PBEsol ΔSCF on r2SCAN+rVV10 geometries gives a surface Ir atom (bonded to O and 9 Ir, and to Cr of the adsorbate; 1.2 Å below the adsorbate-free surface's top heavy atom; one of 2 alike) beside reacted Cr(CO)6 (split into C4CrO4 (on Ir), CO2 (with O from the slab, with no bond to the surface) and CO (on Ir)) on Ir(111) surface with a 1/4 ML (2×2) oxygen overlayer in fcc hollow sites (surface concentration Γ = 0.98 nm⁻²) (remark: its lab check passed, but had no case like this; other products may be lower) an Ir 4f7/2 BE (vs. EF, one-point calibration to experiment) of 60.60 eV and an Ir 4f7/2 binding energy shift relative to the substrate peak of -0.21 eV.